First-principles data

crystal & space group & system & functional & remark & result \\
\hline
non-polar orthorhombic (Pbcn) Hf0.5Zr0.5O2 with Al on 3.12% of the cation sites and F on 1.56% of the anion sites & - & stress-free, one quasi-random Zr16Hf15AlO63F cell & r²SCAN+rVV10 & - & effective coordination number (ECN) of O 2.9; mean bond length of oxygen atoms 2.079 Å; effective coordination number (ECN) of F 2.5; mean bond length of fluorine atoms 2.176 Å \\
a-GaZnO (Ga:Zn = 1:1) & - & O atom (bonded to 3 Ga; 2.60 Å from the defect) at interstitial H (charge -1; as H on metal; nearest metals Zn at 1.7 Å, Zn at 1.8 Å, Ga at 2.5 Å, Zn at 3.1 Å and Ga at 3.3 Å) & DFT-r2SCAN & such values missed their lab check; a learned potential made the glass; usually not the lowest form at this charge & ¹⁷O quadrupole coupling constant (C_Q) 6.12 MHz; electric field gradient asymmetry parameter 0.33 \\
gaseous HfCl3Br & - & name: bromotrichlorohafnium & ωB97X-D3(BJ) & - & zero-point energy 0.121 eV; harmonic wavenumber of the lowest-frequency vibration 83 cm-1; maximum harmonic vibrational wavenumber 405 cm-1 \\
the reaction CCHCC* → CHCC* + C* on Ru(0001) & - & - & optB88-vdW//rev-vdW-DF2 & not checked against measurements & reaction energy with each species adsorbed separately -0.09 eV \\
the aqueous reaction Si(OH)2(CH3)(OSi(OH)3) + HF → SiF(OH)2(CH3) + Si(OH)4 & - & undissociated molecules at 1 mol/L in pure water, no explicit solvent & DLPNO-CCSD(T)/CBS//B3LYP-D4 plus ωB97M-V/SMD solvation & checked against only a few measurements; the continuum hydrates HF too weakly & reaction free energy at 25 °C -33.5 kJ mol⁻¹ \\
tetragonal ZrO₂:Lu,Nb (P42/nmc, 12.5% Lu and 12.5% Nb relative to all cations) & - & no applied stress, one SQS realization with cell contents Zr₂₄Lu₄Nb₄O₆₄ & DFT-HSE06 & not checked against measurements & orientationally averaged ε∞ 4.71 \\
bare Rh(111) & - & O atom (in MoO2; bonded to Mo) of the adsorbed product of the step MoO2Cl* → MoO2* + Cl* (earlier: MoO2Cl2 dissociates at its bond to Cl), coverage 1.01 per nm² & r²SCAN ΔSCF on r²SCAN+rVV10 geometries & not checked against measurements; the product may have lower forms & ΔBE(O 1s) vs. O bonded to Mo in MoO₂Cl₂(g) (adsorbate-free surface work function Φ added) -4.30 eV; initial-state contribution to the O 1s core-level shift relative to O bonded to Mo in gas-phase MoO₂Cl₂, with the work function of the adsorbate-free surface added -1.43 eV; core-hole screening part of the O 1s CLS relative to O bonded to Mo in an isolated MoO₂Cl₂ molecule, with the pre-adsorption surface work function added to the binding energy -2.87 eV \\
gas-phase dissociation ReO(NMe2)⁺ → Re(NMe2)⁺ + O & - & - & ωB97M-V//ωB97X-D3(BJ) & not checked against measurements; a ground state's spin is unsure & ΔE of dissociation at 0 K 6.22 eV \\
NaCl-type Ga₀.₇₅Sc₀.₂₅N with Al substituting 16.7% of the cations & - & no applied stress, one SQS realization with cell contents Ga₂₈Sc₁₂Al₈N₄₈ & DFT-PBEsol & the same calculation in r2SCAN+rVV10 missed its lab check & energy referenced to the wurtzite polymorph 371.6 meV per formula unit \\
amorphous SiO2 with 4.1 OH per nm² & - & (cyclopentadienyl)trimethoxohafnium adsorbed, 1.45 nm² cell, gas at 10 Pa & transition-state theory on r²SCAN+rVV10 & not checked against measurements; one patch of a glass that a learned potential made; the slab has a lower form & log10 of the equilibrium site occupancy (fraction of sites) by the intact molecule at 250 °C, neglecting reactions -5.0 \\
gas-phase dissociative electron attachment e⁻ + Zn(iPr)2 → Zn(iPr) + iPr⁻ & - & - & B2GP-PLYP-D3(BJ)//ωB97X-D3(BJ) & not checked against measurements & thermodynamic energy threshold E_thr at 0 K 2.82 eV \\
NH-terminated TiN(111) (a full NH monolayer on the sites of the next N layer) & - & reaction N-H* + RuO4 → N-RuO3(OH)*, lateral cell area 0.93 nm², under 10 Pa of gas & transition-state theory on rev-vdW-DF2//r²SCAN+rVV10 & this method missed its lab check on sticking probabilities; a structure isn't fully relaxed; other bonds change too & log10 of the rate constant of the reverse reaction in s⁻¹ at 250 °C 3.9 \\
CuAu-ordered Ga₀.₅Al₀.₅As & - & point defect Moᵢ, alloy with an ordered atomic arrangement & DD-RSH-CAM & a lower state may be missing; this method missed its lab check on levels & ZPL position for electron capture by a center of charge +1 1.05 eV; Franck–Condon shift for electron capture at charge +1 0.16 eV; avg. phonon energy (e⁻ capture at q = +1) 29 meV; lower bound on the HR factor for electron capture at charge +1 5.4; classical electron capture barrier for charge state +1 1.27 eV; free-to-bound emission peak (radiative electron capture, initial q = +1) 0.89 eV \\
GaN & P6₃mc, no. 186 & ordered alloy with aluminum at a site fraction x = 1/6 on the gallium sublattice, wurtzite phase, neutral Ga₅AlN₆ cell with P31m symmetry, sheared on the (101̄0) plane in the [1̄21̄0] direction, all other stresses relaxed to zero & RPBE & - & Cauchy shear stress τ under 1.4% shear deformation 1.47 GPa; Cauchy shear stress τ under 3.5% shear deformation 3.66 GPa; Cauchy shear stress τ under 7% shear deformation 7.17 GPa; Cauchy shear stress τ under 10.5% shear deformation 10.4 GPa; Cauchy shear stress τ under 14% shear deformation 13.2 GPa; Cauchy shear stress τ under 17.5% shear deformation 15.6 GPa \\
vacuum-separated ZrO₂ (001) slab containing 2 cation layers and constructed from the monoclinic structure (space group P21/c) & - & 2 H₂O adsorbed on each surface per 27 Å² cell & r²SCAN on r²SCAN+rVV10 geometries & not checked against measurements & excess energy over the bulk monoclinic (P21/c) polymorph and free H₂O molecules at 0 K -78.0 meV per cation \\
β-Si₃N₄ & - & point defect Zn_{Si}, charge -1, spin 1/2, about Cs symmetry, nucleus: N with 3 Si at 1.73 to 1.77 Å, 2.85 Å from the atom with the most spin, mean of 2 alike & r²SCAN on HSE06 geometries & in a test radical the isotropic part was over 25% off the all-electron value & ¹⁴N isotropic hyperfine coupling constant 6.43 MHz; b(¹⁴N) in A∥ = a + 2b 4.54 MHz \\
InGaZnO₄ & P2/m, no. 10 & point defect P_{O}, Ga and Zn ordered in rows, charge -1, Cs symmetry, atom: the defect's P, with 1 Zn and 3 In as neighbours & DFT-r2SCAN & the structure may be metastable in r2SCAN & on-site force constant along the stiffest axis (all other atoms fixed) 27.7 eV/Å²; middle eigenvalue of the on-site force-constant matrix with all other atoms held fixed 14.0 eV/Å²; self-force constant along the softest principal axis with the rest of the lattice frozen 12.7 eV/Å² \\
amorphous InGaZnO_x (In/Ga/Zn molar ratio 3/1/2) & - & In atom (bonded to 5 O at 2.09 to 2.23 Å), quenched sample no. 3, free of defects & HSE06 on r²SCAN geometries & such values missed their lab check, which had only other elements; a learned potential made the glass; the sign means little, as η is near 1 & quadrupole coupling constant C_Q of ¹¹⁵In 180 MHz \\
diamond cubic Si & - & (Fᵢ–Au_{Si}) defect complex, net magnetization 0 μB (q = +2), 1 μB (q = +1) & DFT-r2SCAN & it has rearranged away from the named sites; one charge would lose its carrier to a band; such barriers missed their lab check, and real ones can be far lower & Marcus activation energy for electron capture by the defect in charge state +2 2.14 eV; classical activation energy for hole capture at charge +1, from the CC diagram 0.05 eV; Eb (Marcus), hole capture, q = +1 0.05 eV \\
Mn-for-Se substitution in a freestanding 2H-phase WSe₂ monolayer & - & - & DFT-HSE06 & a hybrid suits the metal reservoir poorly; a lower bound, as the guest's own compounds aren't counted; not checked against measurements & formation energy of the neutral defect (W-rich, Mn from α-Mn) 1.72 eV; formation energy of the neutral defect (Se-rich, Mn from α-Mn) 2.69 eV \\
gaseous SiMe3(iPr) & - & - & PBE0-D3(BJ) & - & molecular dipole 0.13 D; highest occupied molecular orbital (HOMO) energy -7.50 eV; calculated HOMO–LUMO gap 7.26 eV; zero-point energy (ZPE) 536.4 kJ mol⁻¹; standard-state entropy at 298 K 430 J/(mol K); harmonic frequency of the strongest IR band 852 cm-1 \\
gas-phase dissociative electron attachment e⁻ + PMe2(NCO) → PMe2⁻ + NCO & - & - & CCSD(T)//ωB97X-D3(BJ) & not checked against measurements & thermodynamic energy threshold E_thr at 0 K 3.26 eV \\
amorphous form of Ga₂O₃ & - & O atom (bonded to 4 Ga; 2.29 Å from the defect) at interstitial H (charge -1; as a hydroxyl; nearest metals Ga at 2.4 Å, Ga at 2.5 Å, Ga at 2.5 Å, Ga at 2.6 Å and Ga at 2.9 Å) & DFT-r2SCAN & not checked against measurements; a learned potential made the glass; metals trap two of the electrons, and in HSE06 such forms are almost never as stable as charge +1; without the cell's charged background, about 0.2 eV higher per unit of positive charge; with the core hole its sign may differ & O 1s XPS binding energy shift (initial-state approximation) referenced to the mean of all O sites in the defect-free film 0.24 eV; initial-state O 1s core-level shift (CLS) from the same atom's binding energy in the pristine structure 0.02 eV \\
dissociation of adsorbed (CH₃)₃CN into CH₃C(CH₃)CH₃* and N* on Si-terminated t-WSi₂(112) (tetragonal) & - & - & rev-vdW-DF2 & the saddle is mainly another motion than the bond's breaking & breaking C-N bond distance at the TS 2.89 Å; magnitude of the imaginary frequency at the transition state in the rigid-slab approximation 57 cm-1; q_ads(TS), net Bader charge -1.76 e; zero-point energy contribution to the forward activation barrier -0.13 eV \\
the gas-phase reaction W(CO)5(NH3) → W(CO)4(NH3) + CO & - & - & a collision-limit estimate on PBE0-D3(BJ) & not checked against measurements & log10 k∞ (s⁻¹), upper bound, 200 °C -1.3; log10 k∞ (s⁻¹), upper bound, 300 °C 2.3; log10 k∞ (s⁻¹), upper bound, 400 °C 4.8 \\
Al₃Sc & Pm3̄m, no. 221 & point defect V_{Al} & PBEsol + defect scattering theory & not checked against measurements & specific residual resistivity (dilute limit) 10.9 μΩ cm per at.% \\
Si₂H₆ adsorbed on the Co/Si-terminated CoSi(100) surface & - & - & detailed balance with unit sticking on rev-vdW-DF2 & this method missed its lab check on binding energies; some starts fell apart, so it may be short-lived & log10(kd/s⁻¹) for desorption at 200 °C -6.6; log10(kd/s⁻¹) for desorption at 300 °C -2.5; log10(kd/s⁻¹) for desorption at 400 °C 0.3 \\
FeB-type HfSi & - & structure optimized with r2SCAN, axes chosen so that a > c > b & LAK + Boltzmann transport with a constant mean free path & the same calculation in r2SCAN missed its lab check & ordinary Hall coefficient R0 at 295 K in a weak field parallel to a (negative for electron-like carriers) -9.01 ×10⁻¹⁰ m³/C; low-field ordinary Hall constant at 295 K for a field applied along the b direction (positive if hole-like) -22.1 ×10⁻¹⁰ m³/C; 295 K low-field ordinary Hall coefficient (B along c, electrons negative, holes positive) -3.67 ×10⁻¹⁰ m³/C; direction-averaged initial slope dρ_H/dB of the ordinary Hall resistivity at 295 K (negative if electron-like) -11.6 ×10⁻¹⁰ m³/C \\
ScPtP & Pnma, no. 62 & r2SCAN-relaxed structure, b < a < c & r²SCAN+SOC + Boltzmann transport with a constant mean free path & the same calculation in r2SCAN missed its lab check; its Fermi surface is small, so slight doping could change this greatly & ordinary Hall coefficient R0 at 295 K in a weak field parallel to a (negative for electron-like carriers) 61.0 ×10⁻¹⁰ m³/C; low-field ordinary Hall constant at 295 K for a field applied along the b direction (positive if hole-like) 45.2 ×10⁻¹⁰ m³/C; 295 K low-field ordinary Hall coefficient (B along c, electrons negative, holes positive) -34.5 ×10⁻¹⁰ m³/C; direction-averaged initial slope dρ_H/dB of the ordinary Hall resistivity at 295 K (negative if electron-like) 23.9 ×10⁻¹⁰ m³/C \\
aqueous-phase reaction of H₂F₃⁻ with Si(OH)₃-SiH₃ (Si cluster model) that breaks the Si-Si bond & - & plus 3 explicit H2O, etchant conc. 1 M, proceeding associatively & ωB97M-V/C-PCM//B3LYP-D4 & this method missed its lab check; the change with temperature is unreliable & log10 of the per-bond transition state theory rate in s⁻¹ at 80 °C in 1 M etchant 3.2 \\
the gas-phase dissociative ionization e⁻ + BiF5 → BiF4 + F⁺ + 2 e⁻ & - & - & B2GP-PLYP-D3(BJ)//ωB97X-D3(BJ) & not checked against measurements & thermodynamic energy threshold E_thr at 0 K 19.97 eV \\
bare Ru(0001) versus amorphous HfO2 with 6.7 OH per nm² & - & initial uptake of HfCl4 after the inhibitor butylphosphonic acid (100 Pa; a layer with a one-molecule gap in each cell wherever it stays), precursor at 10 Pa & transition-state theory on rev-vdW-DF2//r²SCAN+rVV10 (no better than guessing on published processes) & this method missed its lab check on sticking probabilities; first steps on ideal surfaces, not a film's selectivity; one patch of a glass that a learned potential made; this approach missed its lab check on selectivity; uptake on HfO2 may be too high; uptake on Ru(0001) is rough & log10 of the uptake rate ratio of Ru(0001) to HfO₂ at 150 °C -23.7; log10 of the uptake rate ratio of Ru(0001) to HfO₂ at 250 °C -19.8 \\